First-principles data

r²SCAN predicts that Sn₆S₂SeTe₃ (C2/m) has a minimum atomic pair distance r_min of 2.938 Å.
r²SCAN predicts that LaPtGe₃ (P2/m) has a minimum atomic pair distance r_min of 2.448 Å.
r²SCAN predicts that Zr₃Ta₂C₅ (C2/m) has a minimum atomic pair distance r_min of 2.250 Å.
HSE gives Cu₂GeO₃ (Cc) a minimum atomic pair distance r_min of 1.722 Å.